MACE-MPA-0 (machine-learned potential) predicts that Nb$_{2}$TaK$_{3}$O$_{9}$ (P4mm) (+3% uniaxial deformation along [110]) has an energy relative to the unstrained cell of 8.264 meV/atom and a uniaxial stress, positive in tension of 6.593 GPa.
vdW-DF-cx predicts that Hf$_{2}$PbSrO$_{6}$ (P4/mmm) (remark: doubtful) has a hole mass (harmonic mean over directions) of 1.814 m_e.
LDA gives NiPtCu$_{2}$ (Cmmm) (remark: doubtful) a density of states within about 0.2 eV of the Fermi level of 1.149 states/eV per atom and a spin polarisation near the Fermi level of -35.26 %.
GGA-PBE predicts that Na5AuO2S (P4/mmm) (-1.6% biaxial strain in the (001) plane) has a hole mass (harmonic mean over directions) of 1.481 m_e, an energy relative to the unstrained cell of 2.554 meV/atom and a mean in-plane stress, positive in tension of -1.183 GPa.
r²SCAN gives ordered W$_{0.75}$Mo$_{0.25}$Si$_{2}$ (Cmmm) (under biaxial strain of +0.5% in the (100) plane) a lattice constant a of 4.532 Å, a lattice constant b of 7.847 Å, a lattice constant c of 9.130 Å, a density of 8.919 g/cm³, a mean distance to the nearest neighbour of 2.595 Å and a shortest distance from W to its first shell of neighbours of 2.610 Å.
GGA-PBEsol gives L12 LuPt3 (Pm-3m) (on the lattice of NdPt3) a density of states within about 0.2 eV of the Fermi level of 0.740 states/eV per atom and a mean Fermi velocity of 3.797 10⁵ m/s.
r²SCAN gives Sn$_{3}$Cu$_{5}$Au$_{4}$ (P3m1) (remark: doubtful: it includes the strain energy of another functional's geometry) an energy of formation of 0.1 eV per atom.
PET-OMAD-S+D3(BJ) (machine-learned potential) predicts that cubic TiBaO$_{3}$ (+0.5% uniaxial deformation along [110]) has an energy relative to the unstrained cell of 0.285 meV/atom and a uniaxial stress, positive in tension of 1.477 GPa.
r²SCAN gives ScCsRb$_{2}$F$_{6}$ (I4/m) (under biaxial strain of +2.4% in the (110) plane) a volume of 21 Å³ per atom.
HSE06@PBE gives Al$_{2}$GaInN$_{4}$ (Pm) a calculated band gap of 2.9 eV.
r²SCAN+D3(BJ) predicts that Hf$_{3}$SSe$_{5}$ (R3) (under biaxial strain of -0.5% in the (0001) plane) has a mean electron mass of 0.49 electron masses.
rigid-ion Morse (force field) gives MgSiO3 (C2/m) (-1% biaxial strain in the (001) plane) an energy relative to the unstrained cell of 2.175 meV/atom and a mean in-plane stress, positive in tension of -3.757 GPa.